Within r2SCAN, Cu3AmS3 in P-31m is found to have a minimum copper–sulfur bond distance d_min of 2.32 Å and a minimum americium–sulfur bond distance d_min of 2.81 Å. Ti2At3Cl3 in P-62m was studied in HSE06, where its calculated minimum direct band gap equals 2.24 eV and its calculated Eg^SOC equals 2.16 eV.